DFT results

Task: estimate the PBEsol result for Li$_{4}$La$_{3}$SbO$_{8}$ (space group I4mm) (remark: doubtful: the cell and its end members may not have kept one structure).
Answer: enthalpy of mixing ΔH$_{mix}$ from the P4/nmm end members LiLaO$_{2}$ and LiSbO$_{2}$ 7.895 meV/atom